the polar Pca2₁ phase of Hf₀.₅Zr₀.₅O₂ with 12.5 cat.% Dy and compensating vacancies on 3.12% of O sites (unstressed, disorder represented by a single Hf₁₄Zr₁₄Dy₄O₆₂ quasirandom cell) was studied in r2SCAN+rVV10 (remark: not checked against measurements), where its Hill bulk modulus equals 210 GPa and its Hill shear modulus equals 91 GPa. A vacancy of C next to a vacancy of Si in 3C-SiC (F-43m) (in its lowest form at each charge) was studied in DD-r2SCAN (remark: not checked against measurements), where its relaxation volume (charge -1, Fermi level at the valence band top) equals -1.0 Å³, its relaxation volume (charge -1, Fermi level at the conduction band bottom) equals -0.7 Å³, its slope of the formation energy with tensile biaxial strain in the (001) plane (charge -1, Fermi level at the valence band top, minimum over orientations) equals -29 meV/%, its slope of the formation energy with tensile biaxial strain in the (001) plane (charge -1, Fermi level at the valence band top, maximum over orientations) equals 43 meV/%, its slope of the formation energy with tensile strain under uniaxial stress along [110] (charge -1, Fermi level at the valence band top, minimum over orientations) equals -24 meV/% and its slope of the formation energy with tensile strain under uniaxial stress along [110] (charge -1, Fermi level at the valence band top, maximum over orientations) equals 49 meV/%. A surface N atom (bonded to 2 H and Si, and to Hf of the adsorbate; level with the adsorbate-free surface's top heavy atom; one of 2 alike) beside intact adsorbed HfCl4 on Si(100)-(2×1) with every dimer capped by one NH₂ and one H, the NH₂ groups aligned on one side of the row (θ = 0.85 nm⁻²) was studied in r2SCAN+rVV10, where its bond length N-H equals 1.02 Å, its bond length N-Si equals 1.80 Å and its bond length N-Hf (to the adsorbate) equals 2.41 Å. Within r2SCAN+rVV10, the clean Cu(110) surface after uptake of 11.2 Cl atoms/nm² (A = 0.72 nm² per surface cell) (remark: a rebuilt layer, which a real surface needn't reach) is found to have a mean Bader charge (added Cl bonded to 3 Cu) of -0.53 e and a mean Cl-Cu bond length (added Cl bonded to 3 Cu) of 2.331 Å. Within transition-state theory on rev-vdW-DF2//r2SCAN+rVV10, Si3H8 adsorbed on a-Si₃N₄ with an areal density of 4.3 per nm² for NH₂ and 4.3 per nm² for NH (slab cell with a surface area of 1.16 nm²) (remark: not checked against measurements; one patch of a glass that a learned potential made; the slab has a lower form) is found to have a log10 of the rate constant of molecular desorption in s⁻¹ (150 °C) of 12.1. HCl adsorbed on bare TiC(100) (coverage 0.82 per nm², reacted: split into Cl (on Ti) and H (on C), 1 Cl-H bond opened) was studied in r2SCAN+rVV10, where its nonlocal dispersion term of the adsorption energy equals -0.14 eV. Within rev-vdW-DF2//r2SCAN+rVV10, MoCl5 adsorbed on a-SiO₂ (4.1 OH/nm²) (slab cell with a surface area of 1.45 nm²) (remark: not checked against measurements; one patch of a glass that a learned potential made; the slab has a lower form) is found to have a molecular adsorption energy (negative if bound) of -0.90 eV. Within DFT (r2SCAN), an O atom (bonded to 4 In; 2.91 Å from the defect) at interstitial H (charge +1; as a hydroxyl; nearest metals In at 2.5 Å, In at 2.7 Å, Ga at 2.7 Å, In at 2.8 Å and In at 2.9 Å) in a-In–Ga–Zn–O with cation ratio In:Ga:Zn = 10:1:1 (remark: not checked against measurements; a learned potential made the glass; includes a lasting rearrangement of the glass; without the cell's charged background, about 0.2 eV higher per unit of positive charge; with the core hole its sign may differ) is found to have an initial-state O 1s binding-energy shift (relative to its element's mean in the defect-free film) of 0.51 eV and an initial-state O 1s binding-energy shift (relative to the same atom without the defect) of 0.29 eV. Within PW6B95-D3(BJ)//ωB97X-D3(BJ), the gas-phase reaction Ru(C2H5)Cp(CO) + SiH3NHSiH3 → RuH(N(SiH3)2)(C2H5)Cp(CO) (second reactant: a molecular model of an imide bridge; surface modeled: silicon nitride) (remark: not checked against measurements; a species has a lower, rearranged form) is found to have a reaction enthalpy at 298 K of 44.5 kJ/mol. Within ωB97X-D3(BJ), gaseous AlBr3(C2H4)⁺ (doublet, cation of: tribromo(ethylene)aluminium) is found to have a Hirshfeld charge on the Al atom of 0.43 e, a least positive Hirshfeld charge on one Br atom of -0.07 e, a most positive Hirshfeld charge on one Br atom of 0.12 e, a Hirshfeld charge on the ethylene ligand of 0.39 e, a Hirshfeld spin population on the Al atom of 0.01 and a lowest Hirshfeld spin population on one Br atom of 0.00. Within ωB97M-V without VV10//ωB97X-D3(BJ), gaseous Ru(CO)3(py) (name: tricarbonyl(pyridine)ruthenium) (remark: not checked against measurements) is found to have a mean static electronic polarizability of 22.9 Å³. Within RPBE on rescaled r2SCAN geometries, cubic iridium (Ir) (Fm3̄m) (remark: not checked against measurements) is found to have a bulk ballistic conductance per area at 300 K (along [10-1]) of 1.99 ×10¹⁵ S/m². Within hybrid DFT (HSE06), Ag adatom on free-standing monolayer h-BN (remark: such values missed their lab check) is found to have a transition level above valence band (+1/0) of 0.98 eV and a transition level relative to the vacuum level (+1/0) of -5.59 eV. Within DFT (PBEsol), charge-compensated Ba-doped HfO₂, space group Pbcn (No. 60), 3.12% cation-site doping, 1.56% of O sites vacant (coherent with the (111) plane of the polar phase at +3% biaxial strain, in its own most stable orientation, one SQS supercell (Hf₃₁BaO₆₃)) (remark: not checked against measurements) is found to have an energy relative to the polar Pca21 film of 26.6 meV per formula unit. Within HSE06 + transition-state theory with r2SCAN prefactors, oxygen vacancy in low-density amorphous InGaZnO₄ (5.24 g/cm³) (number of atoms: 168, sample index: 5) (remark: a learned potential made the glass; not checked against measurements; corrected for the glass's own relaxation) is found to have a log10 of the defect's diffusivity in cm²/s (at 100 °C, Fermi level at the conduction band minimum, with trapping at charge 0) of -28.1, a log10 of the defect's diffusivity in cm²/s (at 200 °C, Fermi level at the conduction band minimum, with trapping at charge 0) of -22.1, a log10 of the defect's diffusivity in cm²/s (at 300 °C, Fermi level at the conduction band minimum, with trapping at charge 0) of -18.2 and a log10 of the defect's diffusivity in cm²/s (at 400 °C, Fermi level at the conduction band minimum, with trapping at charge 0) of -15.5. Within r2SCAN+rVV10, polar orthorhombic (space group No. 29) ZrO₂ co-substituted with Al (3.12% of cation sites) and Y (3.12% of cation sites) plus compensating O-site vacancies (1.56% of O sites) (σ = 0, one Zr₃₀AlYO₆₃ SQS supercell, coherent polarization reversal with polar/spacer layer exchange) (remark: not checked against measurements) is found to have a switching barrier of 26.5 meV per formula unit, an energy of the reversed state relative to the start, with the dopants left in place of 21.6 meV per formula unit and a spontaneous polarization (half the charge switched along c) of 44.3 μC/cm². Within optB88-vdW//rev-vdW-DF2, MoOI₄* → MoI₄* + O* on the Si-terminated Mo₃Si(110) surface (remark: the same calculation in rev-vdW-DF2 missed its lab check) is found to have an activation barrier from the adsorbed reactant of 0.44 eV and an energy of the transition state relative to the gas-phase reactant of -3.81 eV. H⁺ release from [Ga(C₂HO₄)(H₂O)₅]²⁺ yielding [Ga(C₂O₄)(H₂O)₄]⁺ + H₂O in water (ligand, in any protonation state: oxalate) was studied in ωB97M-V/SMD//B3LYP-D4 with 12 explicit outer waters (remark: this method missed its lab check; the method's mean absolute error on like measurements is 1.6 log units), where its pKa at 25 °C equals -3.8 and its standard Gibbs energy of reaction at 25 °C equals -21.9 kJ/mol. Within HSE06 ΔSCF on r2SCAN geometries, a Ga atom (with a share of the trapped electrons; neighbours O at 1.91, 1.99 and 2.05 Å; nearest metal In at 3.09 Å; 1.56 Å from the defect) at an O vacancy holding one H (charge -1; as H on metal; the missing O was bonded to 3 In and 1 Ga; nearest metals Ga at 1.6 Å, In at 2.2 Å, In at 2.4 Å, In at 2.5 Å and Ga at 3.4 Å) in amorphous In-Ga-Zn oxide (In:Ga:Zn = 2:1:2) (remark: not checked against measurements; a learned potential made the glass; the structure isn't a minimum in HSE06; it may ionize in a larger cell; metals trap two of the electrons, and in HSE06 such forms are almost never as stable as charge +1; without the cell's charged background, about 0.2 eV higher per unit of positive charge) is found to have a core-level Ga 2p binding-energy shift (relative to its element's mean in the defect-free film) of -0.68 eV. A Ga atom (with a share of the trapped electrons; neighbours O at 1.88, 1.94 and 1.95 Å; nearest metal Ga at 2.41 Å; 3.75 Å from the defect) at interstitial H (charge -1; as a hydroxyl; nearest metals Ga at 2.2 Å, Ga at 2.7 Å, Ga at 3.0 Å, Ga at 3.2 Å and Ga at 3.3 Å) in amorphous Ga₂O₃ (a-Ga₂O₃) was studied in HSE06 ΔSCF on r2SCAN geometries (remark: not checked against measurements; a learned potential made the glass; metals trap two of the electrons, and in HSE06 such forms are almost never as stable as charge +1; includes a lasting rearrangement of the glass; without the cell's charged background, about 0.2 eV higher per unit of positive charge), where its core-level Ga 2p binding-energy shift (relative to its element's mean in the defect-free film) equals -0.77 eV. Within DFT (r2SCAN), B trapped at a vacancy of Ni in cubic trinickel silicide (Ni₃Si) (Pm3̄m) (B coordinated by 8 Ni and 4 Si, vacancy formation energy included, B from B₂H₆ releasing H₂, removed Ni referenced to elemental Ni) (remark: not checked against measurements) is found to have a solution energy (without zero-point energy) of 1.16 eV and a solution energy (with zero-point energy) of 0.76 eV. Within r2SCAN + transition-state theory with a kT/h prefactor, near-interface regular oxygen atom, a-HfO₂ on a-In₂O₃ (3.0 Å into the amorphous HfO2 from interface 2, total charge +1, reaction: O-H → H on another O, sought towards the channel's middle) (remark: one path at one site in one model; not checked against measurements) is found to have a log10 of the zero-point-corrected forward rate per second (at 125 °C) of 9.2, a log10 of the zero-point-corrected forward rate per second (at 400 °C) of 10.9, a log10 of the zero-point-corrected reverse rate per second (at 125 °C) of 10.6 and a log10 of the zero-point-corrected reverse rate per second (at 400 °C) of 11.8. an O vacancy near the interface of amorphous HfO2 on amorphous InGa3Zn2O8 (0.7 Å into the amorphous InGa3Zn2O8 from interface 2, total charge +2, reaction: H in the O vacancy + H on a nearby anion → the vacancy + H2) was studied in hybrid DFT (HSE06) (remark: one path at one site in one model; the reactants have a lower arrangement; the start differs between HSE06 and r2SCAN; not checked against measurements), where its forward barrier equals 0.78 eV and its reaction energy (final less initial state) equals 0.61 eV. Within r2SCAN+rVV10, wurtzite AlN with Sc on 50% of the cation sites (stress-free, one quasi-random Al24Sc24N48 cell) (remark: the same calculation in HSE06 missed its lab check) is found to have a theoretical band gap (counting any defect levels) of 2.78 eV. *H₂O + *Cl → *HCl + *OH on Mo(111) was studied in harmonic transition-state theory on r2SCAN+rVV10//rev-vdW-DF2 (remark: the same calculation in rev-vdW-DF2 missed its lab check on barriers; freeing the products takes more than this barrier; a lower minimum lies just before the saddle; only an estimate, as no saddle converged; a reactant or product has no intact minimum), where its log10 of the forward rate constant in s⁻¹ (200 °C, per site at unit coverages) equals -2.8, its log10 of the forward rate constant in s⁻¹ (300 °C, per site at unit coverages) equals 0.1 and its log10 of the forward rate constant in s⁻¹ (400 °C, per site at unit coverages) equals 2.1. Within PBEsol ΔSCF on r2SCAN+rVV10 geometries, a C atom (in C12H33HfN4; bonded to 3 H and C; one of 4 alike) of reacted Hf(NEtMe)4 (turned into C12H33HfN4 (with H from the slab, on O and Zr)) on (1̄11)-oriented monoclinic ZrO₂ after surface hydroxylation (4.5 × 10¹⁴ OH/cm² in bridging sites) (θ = 0.75 nm⁻²) (remark: its lab check passed, but had no case like this; other products may be lower) is found to have a core-level C 1s binding energy (from the vacuum level of the adsorbate-free surface, calibrated to one measured line) of 289.22 eV. 2H-MoSe₂:V (P63/mmc, [V] = 3.2×10²⁰ cm⁻³, 2% of Mo sites) (layered bulk crystal, periodic neutral dopants, pristine r2SCAN+rVV10 cell, no SOC) was studied in r2SCAN on r2SCAN+rVV10 geometries (remark: not checked against measurements), where its Fermi level below the valence band edge (undoped host with as many holes in jellium) equals 0.179 eV. Within PBE0-D3(BJ)//ωB97X-D3(BJ), the gas-phase dissociative electron attachment e⁻ + BH(OtBu) → BH⁻ + OtBu (remark: not checked against measurements) is found to have a thermochemical threshold energy at 0 K of 4.98 eV. Within CCSD(T)//ωB97X-D3(BJ), gaseous RhH(CO)2 (name: dicarbonylhydridorhodium) (remark: not checked against measurements) is found to have a vertical ionization energy of 8.30 eV, an adiabatic ionization energy of 8.09 eV, a vertical electron affinity of 0.91 eV, an adiabatic electron affinity of 1.27 eV and an anion vertical detachment energy of 1.90 eV. polar o-ZrO₂ co-doped on the cation sublattice with Ca (3.12%) and Ta (6.25%) (unstressed, disorder represented by a single Zr₂₉Ta₂CaO₆₄ quasirandom cell) was studied in r2SCAN+rVV10, where its effective coordination number of Ta equals 6.6, its mean bond length of Ta equals 2.047 Å, its effective coordination number of Zr equals 6.7, its mean bond length of Zr equals 2.145 Å, its effective coordination number of Ca equals 6.8 and its mean bond length of Ca equals 2.302 Å. Within RPBE//r2SCAN+rVV10, the reaction Zn* + 2 HCl(g) + 2 CO(g) → Zn vacancy holding 2 H + ZnCl2(CO)2(g) at a top Zn atom (originally bonded to 3 O) on bare (101̄0) face of hexagonal wurtzite ZnO (A = 1.34 nm² per surface cell) (remark: not checked against measurements) is found to have an overall reaction energy per atom removed of -1.62 eV. Within HSE06 on r2SCAN geometries, InAs:Ge (F-43m, N_Ge = 6.6×10²⁰ cm⁻³, 3.7% of As sites) (neutral dopant repeated periodically, cell clamped at the dopant-free r2SCAN+rVV10 lattice, SO coupling ignored) (remark: this method missed its lab check) is found to have a rise of the absorption edge of 0.322 eV, an optical effective mass of the holes of 0.453 m_e and a unscreened plasma energy of 1.42 eV.